Computed values

Calculations on Hf2AlC MAX phase [P63/mmc] with N12 yield a lowest optical phonon at the zone centre (negative if imaginary) of 55.23 cm⁻¹.